La3Y7 (C2/m, No. 12); r²SCAN; second-order elastic constant C11 70.0 GPa; second-order elastic constant C12 21.0 GPa; second-order elastic constant C13 12.0 GPa; second-order elastic constant C22 69.3 GPa; second-order elastic constant C23 9.0 GPa; second-order elastic constant C33 68.0 GPa
K2Ca3Si3O10 (P-1); r²SCAN; second-order elastic constant C24 -18.3 GPa; second-order elastic constant C25 -12.0 GPa; second-order elastic constant C26 -12.8 GPa; second-order elastic constant C34 -16.9 GPa; second-order elastic constant C35 -14.8 GPa; second-order elastic constant C36 -19.8 GPa
C10H11NO8Zn (P21, No. 4); r2SCAN+rVV10; second-order elastic constant C11 51.9 GPa; second-order elastic constant C12 23.4 GPa; second-order elastic constant C13 35.1 GPa; second-order elastic constant C22 40.9 GPa; second-order elastic constant C23 21.7 GPa; second-order elastic constant C33 66.1 GPa
SrMg2Ga (Cmcm, No. 63); r²SCAN; second-order elastic constant C44 18.4 GPa; second-order elastic constant C55 43.2 GPa; second-order elastic constant C66 29.3 GPa
NbPdGe (Pnma, No. 62); r²SCAN; second-order elastic constant C44 77.0 GPa; second-order elastic constant C55 70.6 GPa; second-order elastic constant C66 105 GPa
K2SrThS4 (P2/m, No. 10); r2SCAN+rVV10; second-order elastic constant C11 80.5 GPa; second-order elastic constant C12 23.8 GPa; second-order elastic constant C13 23.3 GPa; second-order elastic constant C22 88.4 GPa; second-order elastic constant C23 24.1 GPa; second-order elastic constant C33 59.4 GPa
NiRuPt2 (Pmmm, No. 47); r²SCAN; second-order elastic constant C44 118 GPa; second-order elastic constant C55 70.8 GPa; second-order elastic constant C66 152 GPa
PdSbO4 (I41md); r²SCAN; second-order elastic constant C11 375 GPa; second-order elastic constant C12 15.3 GPa; second-order elastic constant C13 158 GPa; second-order elastic constant C33 390 GPa; second-order elastic constant C44 66.7 GPa
BaTb2S4 (Pnma); r2SCAN+rVV10; second-order elastic constant C11 94.1 GPa; second-order elastic constant C12 38.3 GPa; second-order elastic constant C13 39.2 GPa; second-order elastic constant C22 126 GPa; second-order elastic constant C23 51.2 GPa; second-order elastic constant C33 116 GPa
MgNiPt4Ga2 (P4/mmm, No. 123); r²SCAN; second-order elastic constant C11 266 GPa; second-order elastic constant C12 163 GPa; second-order elastic constant C13 164 GPa; second-order elastic constant C33 250 GPa; second-order elastic constant C44 89.2 GPa; second-order elastic constant C66 109 GPa
NiRhCuAl (F-43m, No. 216); r²SCAN; second-order elastic constant C11 252 GPa; second-order elastic constant C12 174 GPa; second-order elastic constant C44 120 GPa
La4PtPSe2 (P2/m, No. 10); r2SCAN+rVV10; second-order elastic constant C46 10.5 GPa